{"compound": "ReWHf", "space_group": "Imma", "system": "(121) slab", "method": "r2SCAN", "work function [eV]": 4.32}
{"compound": "Ga9Ni2Mg3", "space_group": "Immm", "method": "r2SCAN+rVV10", "density [g/cm³]": 6.10, "energy above competing phases [meV/atom]": 53, "cohesive energy [eV/atom]": 3.24, "states at Fermi level [per eV per atom]": 0.23}
{"compound": "Ba3P2Se4O4", "space_group": "P-1", "method": "r2SCAN", "volume [Å³ per atom]": 23.1}
{"compound": "ordered Mg0.4375Hg0.0625Cd0.5Te0.25Se0.75", "space_group": "P1", "system": "(210) slab", "method": "r2SCAN", "surface energy [J/m²]": 0.38}
{"compound": "Ta2HfB4", "space_group": "Immm", "method": "r2SCAN", "bulk modulus [GPa]": 284}
{"compound": "BiNdOS2", "space_group": "P4/nmm", "method": "r2SCAN+rVV10", "formation energy [eV per atom]": -1.93}
{"compound": "tetragonal Mn3Ge", "system": "(112) slab", "method": "RPBE", "remark": "on (112), next to Ge and Mn", "energy of N2's fragments side by side in RPBE [eV]": 0.13}
{"compound": "Zn2SiSe4", "space_group": "I-42m", "system": "Zn vacancy defect (VZn)", "method": "the study of a defect (r2SCAN, against HSE06's band edges, with one trapped carrier's self-interaction removed)", "defect's formation energy in mid-gap, under the growth that favours it [eV]": 0.49}
{"compound": "Hf2RuOs", "space_group": "Fm-3m", "method": "r2SCAN", "density [g/cm³]": 15.86, "energy above competing phases [meV/atom]": -4, "cohesive energy [eV/atom]": 7.61, "states at Fermi level [per eV per atom]": 0.14}
{"compound": "SrZn2Sb2", "space_group": "P-3m1", "system": "(10-12) surface", "method": "r2SCAN", "surface energy [J/m²]": 0.46}
{"compound": "Al2Ca3As4", "space_group": "C2/c", "method": "PBEsol", "formation energy [eV per atom]": -0.96}
{"compound": "SmFeSi", "space_group": "P4/nmm", "system": "(001) surface", "method": "r2SCAN", "work function [eV]": 2.34}
{"compound": "Al4Si", "space_group": "I4/m", "method": "r2SCAN", "formation energy [eV per atom]": 0.12}
{"compound": "Ni6NbSc", "space_group": "P6_3/mmc", "system": "N interstitial defect (N_i)", "method": "r2SCAN", "binding energy of one added N atom [eV]": -0.36, "volume that one added N atom takes up [Å³]": 9.5, "change of the cell's net moment with one N atom added [μB]": 0.00}
{"compound": "SmVO3", "space_group": "Pnma", "method": "r2SCAN+U+rVV10", "remark": "4f moments left out", "net magnetic moment [μB per atom]": 0.00}
{"compound": "Fe5Pd7", "space_group": "C2/m", "system": "(311) surface", "method": "r2SCAN", "work function [eV]": 4.70}